First-principles data

Q: What does r2SCAN give for CsTi2As2O in P4/mmm?
A: The energy of formation is -1.55 eV/atom.

Q: What does r2SCAN give for Ni3Ga2GeSi3 in Pmmn, #59?
A: The net moment is 0.00 μB/atom.

Task: estimate the r2SCAN+U result for Ni8CrNb15O48 in P1, #1 (remark: the magnetic order is undecided).
Answer: net moment 0.12 μB/atom

Q: What does r2SCAN give for the Sc9Bi5O5(0 0 1) surface in P4/n, #85?
A: The adsorption energy of whole H2 in r2SCAN is -0.16 eV.